Relaxed structures from a DFT study of an N vacancy near the interface of pseudomorphic Al0.5Ga0.5N on GaN(0001)

They can include metastable forms and reference structures, such as a clean host or a free molecule. Learned potentials proposed many of the starting structures, and made any amorphous part.

A periodic cell (Al40Ga120N159, net moment 1 μB), relaxed in r2SCAN:
319
Lattice="12.7344 0 0 0 11.0283 0 0 0 25.6158" pbc="T T T"
N 3.164 1.826 0.677
N 6.348 1.832 0.737
N 9.532 1.832 0.679
N 12.713 1.837 0.712
N 1.588 4.581 0.689
N 4.762 4.585 0.738
N 7.947 4.591 0.683
N 11.135 4.59 0.726
N 3.177 7.345 0.73
N 6.354 7.349 0.686
N 9.544 7.348 0.727
N 12.726 7.336 0.681
N 1.582 10.09 0.713
N 4.761 10.11 0.689
N 7.947 10.105 0.73
N 11.13 10.1 0.677
Ga 1.57 0.905 1.312
Ga 11.12 0.908 1.33
Ga 9.536 3.668 1.338
Ga 12.731 3.674 1.348
Ga 1.581 6.417 1.345
Ga 7.944 6.428 1.34
Ga 3.18 9.186 1.35
Ga 6.347 9.186 1.346
Ga 9.544 9.188 1.349
Ga 12.716 9.173 1.331
Ga 4.744 0.917 1.353
Ga 7.948 0.917 1.351
Ga 3.168 3.65 1.355
Ga 6.364 3.675 1.354
Ga 4.771 6.428 1.354
Ga 11.138 6.429 1.35
N 1.526 0.878 3.248
N 4.73 0.933 3.329
N 7.939 0.919 3.304
N 11.113 0.908 3.288
N 3.177 3.627 3.332
N 0 3.672 3.303
N 6.367 3.677 3.305
N 9.543 3.672 3.297
N 1.591 6.41 3.307
N 4.77 6.424 3.307
N 7.947 6.435 3.3
N 11.136 6.425 3.304
N 3.18 9.185 3.304
N 6.344 9.197 3.308
N 9.537 9.188 3.303
N 12.713 9.163 3.289
Ga 6.348 1.842 3.937
Ga 9.534 1.835 3.935
Ga 12.703 1.829 3.912
Ga 4.771 4.583 3.939
Ga 7.957 4.598 3.938
Ga 11.139 4.588 3.932
Ga 3.18 7.345 3.936
Ga 9.545 7.349 3.933
Ga 12.732 7.332 3.938
Ga 6.357 7.356 3.941
Ga 1.57 10.082 3.913
Ga 7.946 10.109 3.935
Ga 11.133 10.1 3.93
Ga 3.083 1.776 3.985
Ga 1.6 4.571 3.956
Ga 4.756 10.124 3.957
N 9.558 1.841 5.892
N 12.726 1.839 5.868
N 6.393 1.862 5.888
N 1.665 4.532 5.915
N 4.812 4.62 5.89
N 7.98 4.615 5.894
N 11.165 4.593 5.89
N 0.021 7.327 5.894
N 3.194 7.363 5.893
N 6.366 7.389 5.897
N 9.56 7.356 5.891
N 1.585 10.089 5.869
N 7.959 10.119 5.892
N 11.145 10.101 5.887
N 4.75 10.202 5.915
Ga 1.638 0.938 6.395
Ga 7.967 0.925 6.529
Ga 11.149 0.912 6.521
Ga 0.026 3.67 6.522
Ga 6.394 3.695 6.529
Ga 9.568 3.681 6.524
Ga 1.623 6.405 6.528
Ga 11.15 6.429 6.526
Ga 4.784 6.451 6.531
Ga 7.961 6.454 6.526
Ga 0.002 9.176 6.521
Ga 3.186 9.208 6.523
Ga 6.351 9.237 6.53
Ga 9.549 9.192 6.525
Ga 4.745 1.065 6.562
Ga 3.301 3.59 6.567
N 1.629 0.939 8.403
N 4.791 0.927 8.517
N 7.97 0.927 8.487
N 11.157 0.922 8.475
N 0.012 3.682 8.479
N 3.198 3.691 8.521
N 6.382 3.686 8.489
N 9.563 3.682 8.48
N 1.602 6.436 8.481
N 4.785 6.442 8.489
N 7.966 6.443 8.482
N 11.151 6.438 8.484
N 0.009 9.197 8.475
N 3.193 9.195 8.48
N 6.373 9.202 8.484
N 9.556 9.197 8.483
Ga 0.025 1.838 9.086
Ga 3.196 1.848 9.126
Ga 9.567 1.845 9.114
Ga 6.384 1.85 9.13
Ga 1.6 4.603 9.119
Ga 4.794 4.607 9.132
Ga 7.974 4.605 9.117
Ga 11.153 4.598 9.116
Ga 0.012 7.358 9.111
Ga 3.189 7.358 9.119
Ga 6.377 7.364 9.116
Ga 9.559 7.358 9.118
Ga 1.603 10.129 9.086
Ga 4.783 10.115 9.119
Ga 7.965 10.117 9.12
Ga 11.152 10.114 9.111
N 0.012 1.837 11.054
N 3.19 1.843 11.078
N 6.375 1.844 11.086
N 9.563 1.844 11.069
N 1.599 4.602 11.075
N 4.784 4.601 11.087
N 7.971 4.603 11.073
N 11.149 4.597 11.075
N 0.01 7.359 11.067
N 3.187 7.357 11.077
N 6.377 7.36 11.072
N 9.556 7.355 11.076
N 1.596 10.12 11.054
N 4.783 10.114 11.075
N 7.963 10.113 11.078
N 11.151 10.114 11.066
Ga 1.599 0.923 11.704
Ga 4.781 0.922 11.715
Ga 7.971 0.925 11.706
Ga 11.153 0.923 11.705
Ga 0.009 3.676 11.698
Ga 3.188 3.681 11.715
Ga 6.379 3.684 11.711
Ga 9.558 3.68 11.714
Ga 1.595 6.437 11.715
Ga 4.783 6.443 11.707
Ga 7.964 6.438 11.716
Ga 11.152 6.438 11.701
Ga 0.007 9.196 11.704
Ga 3.187 9.199 11.698
Ga 6.371 9.194 11.717
Ga 9.559 9.196 11.703
N 1.626 0.94 13.657
N 4.749 0.904 13.682
N 7.996 0.94 13.659
N 11.118 0.904 13.675
N 0.036 3.694 13.653
N 3.157 3.661 13.682
N 6.404 3.698 13.663
N 9.524 3.661 13.681
N 1.564 6.418 13.681
N 7.932 6.418 13.682
N 4.811 6.457 13.66
N 11.179 6.454 13.655
N 3.216 9.213 13.654
N 6.34 9.175 13.683
N 9.587 9.212 13.657
N 12.709 9.176 13.674
Ga 0.005 1.841 14.274
Al 3.188 1.841 14.262
Ga 6.373 1.841 14.276
Al 9.557 1.841 14.261
Al 1.595 4.597 14.261
Ga 4.78 4.6 14.276
Al 7.964 4.598 14.265
Ga 11.149 4.598 14.273
Al 0.004 7.356 14.26
Ga 3.187 7.357 14.274
Al 6.371 7.356 14.265
Ga 9.557 7.356 14.274
Ga 1.596 10.113 14.274
Al 4.778 10.112 14.262
Ga 7.965 10.113 14.275
Al 11.148 10.113 14.259
N 3.151 1.82 16.158
N 9.52 1.82 16.157
N 0.031 1.856 16.233
N 6.398 1.856 16.235
N 1.559 4.577 16.157
N 4.806 4.614 16.235
N 7.928 4.577 16.16
N 11.174 4.613 16.232
N 6.335 7.334 16.16
N 12.702 7.335 16.156
N 3.214 7.371 16.233
N 9.582 7.37 16.233
N 1.622 10.127 16.233
N 4.743 10.091 16.158
N 7.99 10.127 16.234
N 11.111 10.091 16.155
Al 1.597 0.922 16.799
Ga 4.768 0.915 16.803
Al 7.964 0.922 16.799
Ga 11.135 0.915 16.803
Al 0.005 3.679 16.798
Ga 3.176 3.672 16.803
Al 6.372 3.68 16.799
Ga 9.544 3.672 16.803
Ga 1.584 6.429 16.802
Al 4.78 6.437 16.799
Ga 7.952 6.43 16.805
Al 11.148 6.437 16.797
Al 3.188 9.193 16.799
Ga 6.36 9.187 16.804
Al 9.556 9.194 16.798
Ga 12.727 9.186 16.803
N 1.624 0.938 18.693
N 7.991 0.938 18.693
N 0.033 3.695 18.692
N 6.4 3.695 18.694
N 4.808 6.452 18.694
N 11.175 6.452 18.692
N 3.216 9.209 18.693
N 9.583 9.209 18.692
N 4.741 0.899 18.763
N 11.108 0.899 18.763
N 3.149 3.656 18.763
N 9.516 3.656 18.763
N 1.558 6.413 18.762
N 7.925 6.414 18.764
N 6.333 9.171 18.763
N 12.7 9.17 18.762
Ga 0.005 1.841 19.333
Al 3.176 1.834 19.332
Ga 6.372 1.841 19.334
Al 9.543 1.834 19.332
Al 1.585 4.591 19.331
Ga 4.781 4.598 19.334
Al 7.951 4.591 19.334
Ga 11.147 4.598 19.333
Al 6.36 7.348 19.334
Al 12.727 7.347 19.331
Ga 3.189 7.355 19.334
Ga 9.556 7.355 19.333
Ga 1.597 10.112 19.333
Al 4.768 10.105 19.332
Ga 7.964 10.113 19.333
Al 11.135 10.105 19.331
N 3.142 1.814 21.225
N 9.508 1.814 21.224
N 1.552 4.571 21.223
N 7.917 4.571 21.226
N 6.326 7.329 21.227
N 12.694 7.327 21.224
N 4.735 10.086 21.224
N 11.101 10.085 21.223
N 0.025 1.853 21.294
N 6.392 1.854 21.296
N 4.802 4.61 21.296
N 11.168 4.61 21.294
N 3.21 7.366 21.296
N 9.576 7.367 21.295
N 1.618 10.123 21.295
N 7.984 10.125 21.296
Al 1.59 0.918 21.864
Ga 4.761 0.91 21.864
Al 7.956 0.919 21.867
Ga 11.126 0.91 21.861
Al -0.001 3.677 21.864
Ga 3.169 3.668 21.864
Al 6.365 3.675 21.869
Ga 9.536 3.668 21.864
Ga 1.578 6.423 21.865
Al 4.774 6.431 21.868
Ga 7.944 6.425 21.866
Al 11.141 6.432 21.865
Al 3.184 9.188 21.865
Ga 6.352 9.182 21.866
Al 9.548 9.189 21.865
Ga 12.719 9.18 21.861
N 1.617 0.933 23.758
N 4.731 0.894 23.823
N 7.982 0.935 23.762
N 11.095 0.893 23.819
N 0.029 3.695 23.758
N 3.142 3.65 23.823
N 6.393 3.692 23.765
N 9.508 3.652 23.823
N 1.551 6.406 23.825
N 4.804 6.447 23.765
N 7.916 6.409 23.825
N 11.17 6.449 23.76
N 3.215 9.204 23.759
N 6.323 9.166 23.826
N 9.576 9.206 23.76
N 12.689 9.162 23.819
Al 3.171 1.831 24.395
Ga 6.359 1.835 24.397
Al 9.536 1.832 24.397
Ga 12.725 1.838 24.38
Al 1.584 4.586 24.403
Ga 4.77 4.591 24.398
Al 7.947 4.589 24.4
Ga 11.139 4.593 24.39
Ga 3.181 7.349 24.394
Al 6.356 7.347 24.403
Al 12.724 7.342 24.398
Ga 9.547 7.35 24.391
Ga 1.588 10.1 24.381
Al 4.763 10.105 24.403
Ga 7.954 10.107 24.393
Al 11.13 10.101 24.395

A periodic cell (Al40Ga120N159, charge +1), relaxed in r2SCAN:
319
Lattice="12.7344 0 0 0 11.0283 0 0 0 25.6158" pbc="T T T"
N 0.001 1.839 0.732
N 3.181 1.837 0.689
N 6.368 1.839 0.732
N 9.548 1.837 0.683
N 1.59 4.593 0.686
N 4.776 4.595 0.732
N 7.957 4.595 0.682
N 11.143 4.596 0.727
N 3.185 7.352 0.729
N 6.364 7.351 0.683
N 9.552 7.353 0.727
N 12.732 7.351 0.683
N 1.593 10.111 0.733
N 4.773 10.109 0.687
N 7.96 10.11 0.729
N 11.14 10.108 0.683
Ga 1.593 0.92 1.335
Ga 4.773 0.914 1.321
Ga 7.966 0.921 1.345
Ga 11.134 0.915 1.332
Ga 0.001 3.681 1.343
Ga 3.178 3.676 1.321
Ga 6.375 3.681 1.343
Ga 9.545 3.674 1.332
Ga 1.585 6.432 1.332
Ga 4.781 6.438 1.344
Ga 7.954 6.431 1.332
Ga 11.146 6.437 1.344
Ga 3.188 9.19 1.343
Ga 6.364 9.186 1.332
Ga 9.555 9.192 1.345
Ga 12.726 9.186 1.332
N 1.596 0.922 3.32
N 4.771 0.919 3.311
N 7.959 0.92 3.305
N 11.142 0.918 3.298
N 0 3.678 3.303
N 3.181 3.672 3.311
N 6.37 3.678 3.303
N 9.548 3.675 3.295
N 1.59 6.429 3.297
N 4.776 6.432 3.304
N 7.956 6.434 3.295
N 11.144 6.436 3.303
N -0.001 9.19 3.298
N 3.185 9.189 3.304
N 6.362 9.191 3.297
N 9.552 9.193 3.303
Ga 3.185 1.839 3.867
Ga 6.375 1.844 3.926
Ga 9.551 1.84 3.931
Ga 12.724 1.844 3.926
Ga 1.582 4.598 3.929
Ga 4.784 4.598 3.926
Ga 7.963 4.599 3.931
Ga 11.138 4.598 3.927
Ga 3.182 7.348 3.927
Ga -0.001 7.352 3.931
Ga 6.368 7.352 3.931
Ga 9.549 7.353 3.928
Ga 1.591 10.098 3.926
Ga 4.774 10.1 3.929
Ga 7.959 10.108 3.928
Ga 11.141 10.109 3.932
N 0.018 1.841 5.886
N 6.347 1.841 5.886
N 9.55 1.839 5.89
N 1.599 4.574 5.888
N 4.766 4.575 5.886
N 7.956 4.597 5.889
N 11.144 4.596 5.887
N 3.183 7.35 5.887
N 0.008 7.351 5.89
N 6.358 7.353 5.89
N 9.55 7.353 5.887
N 1.605 10.124 5.886
N 4.76 10.126 5.888
N 7.954 10.11 5.887
N 11.146 10.109 5.89
Ga 1.585 0.916 6.532
Ga 4.776 0.92 6.529
Ga 7.959 0.914 6.527
Ga 11.14 0.914 6.528
Ga 3.184 3.673 6.529
Ga 6.372 3.68 6.53
Ga 9.55 3.68 6.526
Ga 12.726 3.68 6.53
Ga 1.596 6.432 6.529
Ga 4.77 6.432 6.529
Ga 7.959 6.437 6.526
Ga 11.141 6.436 6.526
Ga 3.183 9.183 6.53
Ga 6.369 9.192 6.528
Ga 9.549 9.189 6.526
Ga 12.732 9.19 6.528
N 1.601 0.924 8.471
N 4.764 0.925 8.467
N 7.955 0.919 8.479
N 11.145 0.919 8.477
N 3.183 3.663 8.467
N 6.367 3.676 8.48
N 9.55 3.677 8.478
N 12.732 3.676 8.48
N 1.593 6.428 8.478
N 4.772 6.428 8.48
N 7.957 6.435 8.478
N 11.142 6.434 8.48
N 0.003 9.192 8.477
N 3.182 9.186 8.48
N 6.363 9.192 8.477
N 9.55 9.192 8.48
Ga 3.184 1.838 9.136
Ga 6.369 1.842 9.12
Ga 9.551 1.84 9.117
Ga 12.728 1.842 9.121
Ga 1.586 4.595 9.118
Ga 4.779 4.593 9.12
Ga 7.962 4.599 9.119
Ga 11.138 4.598 9.122
Ga 3.182 7.347 9.124
Ga 0 7.351 9.118
Ga 6.368 7.352 9.118
Ga 9.549 7.353 9.12
Ga 1.592 10.102 9.121
Ga 4.773 10.104 9.118
Ga 7.957 10.108 9.121
Ga 11.142 10.109 9.119
N -0.001 1.835 11.071
N 3.185 1.839 11.074
N 6.361 1.835 11.07
N 9.552 1.839 11.067
N 1.596 4.594 11.065
N 4.77 4.591 11.071
N 7.96 4.596 11.069
N 11.14 4.593 11.075
N 0.003 7.353 11.068
N 3.18 7.351 11.075
N 6.367 7.353 11.068
N 9.548 7.35 11.074
N 1.589 10.11 11.071
N 4.776 10.113 11.065
N 7.955 10.107 11.074
N 11.145 10.11 11.068
Ga 1.591 0.919 11.713
Ga 4.774 0.917 11.723
Ga 7.96 0.919 11.707
Ga 11.139 0.917 11.718
Ga 0 3.676 11.708
Ga 3.181 3.676 11.723
Ga 6.368 3.676 11.707
Ga 9.548 3.675 11.719
Ga 1.589 6.431 11.719
Ga 4.776 6.433 11.708
Ga 7.956 6.432 11.718
Ga 11.143 6.434 11.708
Ga 3.184 9.191 11.708
Ga 6.364 9.189 11.718
Ga 9.551 9.19 11.708
Ga 12.731 9.188 11.718
N 1.623 0.937 13.659
N 4.744 0.901 13.682
N 7.989 0.938 13.656
N 11.111 0.901 13.679
N 0.032 3.694 13.656
N 3.152 3.658 13.682
N 6.397 3.694 13.656
N 9.519 3.658 13.68
N 1.56 6.414 13.68
N 7.927 6.415 13.68
N 4.806 6.45 13.656
N 11.174 6.452 13.657
N 3.215 9.209 13.656
N 6.335 9.172 13.68
N 9.582 9.209 13.657
N 12.703 9.172 13.68
Ga 0 1.839 14.28
Al 3.183 1.838 14.269
Ga 6.369 1.839 14.28
Al 9.55 1.838 14.266
Al 1.591 4.595 14.268
Ga 4.777 4.596 14.281
Al 7.959 4.595 14.266
Ga 11.143 4.596 14.279
Al 0 7.352 14.266
Ga 3.184 7.352 14.279
Al 6.367 7.352 14.266
Ga 9.552 7.353 14.279
Ga 1.593 10.109 14.281
Al 4.775 10.108 14.268
Ga 7.96 10.11 14.279
Al 11.142 10.109 14.266
N 3.15 1.819 16.161
N 9.517 1.818 16.16
N 0.029 1.855 16.236
N 6.396 1.855 16.236
N 1.558 4.576 16.161
N 4.804 4.612 16.236
N 7.925 4.575 16.16
N 11.172 4.612 16.235
N 6.333 7.333 16.16
N 12.701 7.333 16.16
N 3.213 7.369 16.235
N 9.58 7.369 16.235
N 1.621 10.126 16.236
N 4.742 10.09 16.161
N 7.988 10.126 16.235
N 11.109 10.09 16.16
Al 1.596 0.921 16.804
Ga 4.767 0.914 16.808
Al 7.963 0.921 16.803
Ga 11.134 0.914 16.807
Al 0.004 3.679 16.803
Ga 3.175 3.671 16.808
Al 6.371 3.679 16.803
Ga 9.542 3.671 16.807
Ga 1.583 6.428 16.808
Al 4.779 6.436 16.803
Ga 7.95 6.428 16.807
Al 11.146 6.436 16.802
Al 3.187 9.193 16.803
Ga 6.359 9.185 16.807
Al 9.555 9.193 16.802
Ga 12.726 9.185 16.807
N 1.626 0.939 18.697
N 7.993 0.939 18.696
N 0.034 3.696 18.697
N 6.401 3.696 18.697
N 4.809 6.453 18.697
N 11.177 6.453 18.696
N 3.218 9.21 18.697
N 9.585 9.21 18.696
N 4.742 0.9 18.767
N 11.11 0.9 18.766
N 3.151 3.657 18.767
N 9.518 3.657 18.766
N 1.559 6.414 18.767
N 7.926 6.414 18.766
N 6.334 9.171 18.766
N 12.702 9.171 18.766
Ga 0.007 1.842 19.336
Al 3.178 1.835 19.336
Ga 6.374 1.842 19.336
Al 9.546 1.835 19.335
Al 1.587 4.592 19.335
Ga 4.782 4.599 19.336
Al 7.954 4.592 19.335
Ga 11.149 4.599 19.335
Al 6.362 7.349 19.335
Al 12.729 7.349 19.335
Ga 3.19 7.356 19.336
Ga 9.557 7.356 19.335
Ga 1.599 10.113 19.336
Al 4.77 10.106 19.335
Ga 7.966 10.113 19.335
Al 11.137 10.106 19.335
N 3.147 1.817 21.23
N 9.514 1.817 21.228
N 1.556 4.574 21.23
N 7.923 4.574 21.228
N 6.331 7.331 21.228
N 12.698 7.332 21.228
N 4.739 10.089 21.23
N 11.107 10.088 21.228
N 0.031 1.856 21.3
N 6.397 1.856 21.3
N 4.806 4.613 21.3
N 11.173 4.613 21.299
N 3.214 7.37 21.3
N 9.581 7.37 21.298
N 1.622 10.127 21.3
N 7.989 10.127 21.299
Al 1.595 0.921 21.866
Ga 4.766 0.913 21.864
Al 7.963 0.921 21.866
Ga 11.133 0.914 21.864
Al 0.003 3.678 21.866
Ga 3.174 3.671 21.864
Al 6.371 3.679 21.866
Ga 9.541 3.671 21.863
Ga 1.582 6.428 21.864
Al 4.779 6.436 21.866
Ga 7.95 6.428 21.863
Al 11.146 6.436 21.865
Al 3.187 9.193 21.866
Ga 6.358 9.185 21.864
Al 9.554 9.193 21.865
Ga 12.725 9.185 21.864
N 1.627 0.94 23.766
N 4.74 0.899 23.83
N 7.994 0.94 23.764
N 11.108 0.899 23.827
N 0.035 3.696 23.765
N 3.148 3.656 23.829
N 6.402 3.696 23.765
N 9.516 3.656 23.826
N 1.557 6.413 23.827
N 7.924 6.413 23.825
N 4.811 6.453 23.764
N 11.178 6.454 23.762
N 3.219 9.211 23.765
N 6.332 9.17 23.827
N 9.586 9.211 23.763
N 12.7 9.17 23.827
Ga 0.003 1.841 24.387
Al 3.18 1.836 24.395
Ga 6.373 1.841 24.387
Al 9.547 1.837 24.396
Al 1.588 4.594 24.396
Ga 4.78 4.598 24.386
Al 7.957 4.594 24.395
Ga 11.145 4.599 24.386
Ga 3.187 7.354 24.387
Al 6.364 7.35 24.396
Ga 9.555 7.355 24.387
Al 12.73 7.35 24.396
Ga 1.595 10.111 24.387
Al 4.773 10.107 24.396
Ga 7.963 10.112 24.387
Al 11.139 10.107 24.396

A periodic cell (Al40Ga120N159, charge +2, net moment 1 μB), relaxed in r2SCAN:
319
Lattice="12.7344 0 0 0 11.0283 0 0 0 25.6158" pbc="T T T"
N 3.181 1.837 0.701
N 6.376 1.842 0.724
N 9.549 1.838 0.679
N 12.729 1.842 0.725
N 1.584 4.599 0.679
N 4.783 4.601 0.724
N 7.958 4.595 0.679
N 11.143 4.597 0.724
N 3.185 7.352 0.726
N 6.367 7.35 0.679
N 9.552 7.354 0.724
N 12.73 7.351 0.68
N 1.592 10.103 0.725
N 4.775 10.1 0.679
N 7.961 10.11 0.725
N 11.14 10.108 0.68
Ga 1.573 0.909 1.295
Ga 4.792 0.903 1.281
Ga 7.971 0.919 1.335
Ga 11.13 0.913 1.322
Ga 3.178 3.699 1.281
Ga 6.379 3.683 1.333
Ga 9.545 3.674 1.323
Ga 12.732 3.683 1.333
Ga 1.583 6.437 1.322
Ga 4.784 6.442 1.334
Ga 7.957 6.43 1.323
Ga 11.144 6.436 1.336
Ga 3.188 9.188 1.333
Ga 6.37 9.182 1.322
Ga 9.555 9.191 1.337
Ga 12.721 9.183 1.322
N 1.582 0.913 3.305
N 4.786 0.911 3.295
N 7.96 0.919 3.3
N 11.141 0.917 3.293
N 0.001 3.677 3.299
N 3.182 3.69 3.295
N 6.37 3.678 3.299
N 9.548 3.675 3.291
N 1.59 6.432 3.293
N 4.777 6.434 3.3
N 7.957 6.432 3.291
N 11.143 6.434 3.298
N 3.185 9.19 3.3
N 6.365 9.19 3.292
N 9.552 9.191 3.299
N 12.732 9.19 3.293
Ga 3.185 1.839 3.642
Ga 6.383 1.847 3.911
Ga 9.552 1.842 3.919
Ga 12.717 1.846 3.912
Ga 1.576 4.604 3.915
Ga 4.791 4.603 3.911
Ga 7.966 4.6 3.925
Ga 11.135 4.599 3.921
Ga 3.183 7.348 3.92
Ga 6.373 7.351 3.919
Ga 9.549 7.352 3.921
Ga 12.729 7.351 3.919
Ga 1.589 10.091 3.912
Ga 4.777 10.092 3.915
Ga 7.962 10.107 3.92
Ga 11.139 10.108 3.924
N 0.003 1.846 5.878
N 6.361 1.846 5.878
N 9.55 1.845 5.881
N 1.587 4.587 5.88
N 4.779 4.586 5.878
N 7.956 4.594 5.885
N 11.144 4.594 5.883
N 6.367 7.349 5.881
N 12.733 7.349 5.881
N 3.183 7.351 5.885
N 9.55 7.352 5.883
N 1.599 10.107 5.879
N 4.766 10.108 5.88
N 7.956 10.111 5.883
N 11.143 10.111 5.886
Ga 7.982 0.911 6.529
Ga 11.116 0.912 6.529
Ga 6.38 3.684 6.538
Ga 9.55 3.683 6.527
Ga 12.719 3.683 6.538
Ga 7.965 6.431 6.526
Ga 11.134 6.431 6.526
Ga 1.583 6.456 6.53
Ga 4.782 6.456 6.53
Ga 3.182 9.179 6.538
Ga 6.389 9.172 6.529
Ga 9.549 9.184 6.525
Ga 12.711 9.172 6.53
Ga 1.438 0.831 6.588
Ga 4.924 0.833 6.586
Ga 3.183 3.846 6.587
N 1.591 0.918 8.484
N 4.773 0.918 8.48
N 7.955 0.919 8.477
N 11.143 0.919 8.475
N 3.183 3.673 8.481
N 6.367 3.676 8.482
N 9.55 3.676 8.476
N 12.731 3.676 8.482
N 1.591 6.429 8.476
N 4.774 6.429 8.478
N 7.958 6.434 8.476
N 11.141 6.434 8.478
N 0.001 9.191 8.475
N 3.182 9.186 8.482
N 6.364 9.191 8.475
N 9.549 9.192 8.478
Ga 3.183 1.837 9.129
Ga 6.383 1.849 9.141
Ga 9.55 1.842 9.125
Ga 12.713 1.849 9.142
Ga 1.572 4.602 9.139
Ga 4.793 4.601 9.141
Ga 7.966 4.601 9.126
Ga 11.133 4.599 9.128
Ga 3.182 7.343 9.132
Ga 12.729 7.35 9.126
Ga 6.372 7.35 9.126
Ga 9.548 7.353 9.125
Ga 1.59 10.085 9.142
Ga 4.774 10.088 9.138
Ga 7.96 10.107 9.128
Ga 11.139 10.108 9.125
N 3.184 1.838 11.062
N 6.362 1.836 11.078
N 9.552 1.838 11.069
N 12.732 1.836 11.078
N 1.594 4.595 11.073
N 4.771 4.592 11.078
N 7.96 4.596 11.07
N 11.139 4.593 11.075
N 3.18 7.35 11.076
N 0.002 7.353 11.069
N 6.367 7.353 11.069
N 9.547 7.35 11.074
N 1.589 10.108 11.078
N 4.776 10.111 11.072
N 7.955 10.107 11.074
N 11.144 10.11 11.069
Ga 1.591 0.919 11.719
Ga 4.773 0.917 11.73
Ga 7.962 0.917 11.717
Ga 11.136 0.915 11.728
Ga 3.18 3.674 11.73
Ga 6.371 3.678 11.72
Ga 9.548 3.675 11.726
Ga 12.731 3.678 11.72
Ga 1.588 6.434 11.729
Ga 4.776 6.436 11.719
Ga 7.957 6.432 11.725
Ga 11.141 6.434 11.715
Ga 3.184 9.188 11.721
Ga 6.367 9.187 11.728
Ga 9.551 9.189 11.714
Ga 12.728 9.187 11.728
N 1.623 0.937 13.659
N 4.742 0.901 13.682
N 7.989 0.937 13.659
N 11.111 0.901 13.683
N 0.031 3.694 13.661
N 3.151 3.656 13.683
N 6.397 3.694 13.661
N 9.518 3.658 13.682
N 1.56 6.414 13.684
N 7.926 6.415 13.682
N 4.806 6.451 13.661
N 11.173 6.451 13.659
N 3.214 9.208 13.661
N 6.335 9.172 13.683
N 9.581 9.209 13.658
N 12.703 9.172 13.683
Ga 0 1.839 14.287
Al 3.182 1.838 14.276
Ga 6.368 1.839 14.287
Al 9.55 1.838 14.273
Al 1.591 4.595 14.275
Ga 4.776 4.596 14.288
Al 7.959 4.596 14.273
Ga 11.142 4.596 14.286
Ga 3.184 7.352 14.288
Al 6.367 7.352 14.273
Ga 9.551 7.353 14.285
Al 12.733 7.352 14.273
Ga 1.592 10.11 14.288
Al 4.775 10.109 14.274
Ga 7.96 10.11 14.286
Al 11.141 10.109 14.273
N 3.15 1.819 16.165
N 9.517 1.819 16.163
N 0.029 1.855 16.239
N 6.395 1.855 16.238
N 1.558 4.575 16.164
N 4.803 4.612 16.239
N 7.925 4.576 16.163
N 11.172 4.612 16.238
N 6.333 7.333 16.163
N 12.701 7.333 16.163
N 3.212 7.369 16.239
N 9.579 7.369 16.237
N 1.621 10.127 16.239
N 4.741 10.091 16.164
N 7.987 10.126 16.238
N 11.109 10.09 16.163
Al 1.595 0.922 16.809
Ga 4.766 0.914 16.814
Al 7.963 0.922 16.807
Ga 11.133 0.914 16.812
Al 0.004 3.679 16.808
Ga 3.174 3.671 16.814
Al 6.371 3.679 16.807
Ga 9.542 3.671 16.811
Ga 1.582 6.428 16.812
Al 4.779 6.436 16.808
Ga 7.95 6.428 16.811
Al 11.146 6.436 16.806
Al 3.187 9.193 16.808
Ga 6.358 9.185 16.812
Al 9.554 9.193 16.806
Ga 12.725 9.185 16.812
N 1.626 0.939 18.701
N 7.993 0.939 18.699
N 0.034 3.696 18.7
N 6.401 3.696 18.7
N 4.809 6.453 18.7
N 11.177 6.453 18.698
N 3.218 9.211 18.701
N 9.585 9.21 18.698
N 4.742 0.9 18.771
N 11.11 0.9 18.769
N 3.151 3.657 18.771
N 9.518 3.658 18.768
N 1.559 6.414 18.77
N 7.926 6.415 18.768
N 6.334 9.172 18.769
N 12.702 9.172 18.769
Ga 0.007 1.842 19.337
Al 3.178 1.835 19.338
Ga 6.374 1.842 19.337
Al 9.546 1.836 19.335
Al 1.587 4.592 19.337
Ga 4.782 4.599 19.337
Al 7.954 4.593 19.335
Ga 11.149 4.6 19.335
Al 6.362 7.349 19.335
Al 12.729 7.349 19.335
Ga 3.19 7.356 19.336
Ga 9.557 7.356 19.335
Ga 1.598 10.114 19.338
Al 4.771 10.107 19.337
Ga 7.966 10.113 19.335
Al 11.137 10.106 19.335
N 3.148 1.818 21.235
N 9.515 1.818 21.229
N 1.557 4.574 21.232
N 7.923 4.575 21.229
N 6.332 7.332 21.229
N 12.698 7.332 21.229
N 4.74 10.089 21.232
N 11.107 10.089 21.229
N 0.031 1.856 21.302
N 6.397 1.856 21.302
N 4.805 4.613 21.302
N 11.173 4.613 21.299
N 3.214 7.37 21.3
N 9.581 7.37 21.299
N 1.622 10.128 21.303
N 7.99 10.127 21.299
Al 1.595 0.921 21.865
Ga 4.767 0.914 21.862
Al 7.964 0.92 21.861
Ga 11.132 0.913 21.859
Al 0.002 3.679 21.861
Ga 3.175 3.671 21.862
Al 6.372 3.679 21.861
Ga 9.542 3.671 21.859
Ga 1.582 6.429 21.859
Al 4.78 6.437 21.861
Ga 7.951 6.428 21.859
Al 11.146 6.436 21.862
Al 3.187 9.192 21.862
Ga 6.36 9.184 21.859
Al 9.554 9.192 21.862
Ga 12.724 9.185 21.859
N 1.627 0.94 23.77
N 4.741 0.899 23.834
N 7.996 0.939 23.762
N 11.107 0.899 23.825
N 0.034 3.697 23.762
N 3.149 3.656 23.834
N 6.404 3.698 23.762
N 9.516 3.656 23.825
N 1.557 6.415 23.825
N 7.925 6.413 23.824
N 4.811 6.455 23.762
N 11.177 6.454 23.761
N 3.219 9.21 23.763
N 6.334 9.17 23.825
N 9.586 9.211 23.762
N 12.698 9.17 23.825
Al 3.181 1.837 24.389
Ga 6.378 1.843 24.373
Al 9.548 1.837 24.389
Ga 12.732 1.843 24.373
Al 1.585 4.597 24.384
Ga 4.785 4.601 24.373
Al 7.959 4.595 24.388
Ga 11.144 4.599 24.379
Ga 3.188 7.353 24.378
Al 6.367 7.351 24.388
Ga 9.555 7.355 24.38
Al 12.729 7.35 24.388
Ga 1.594 10.105 24.373
Al 4.774 10.102 24.384
Ga 7.965 10.111 24.379
Al 11.138 10.107 24.389
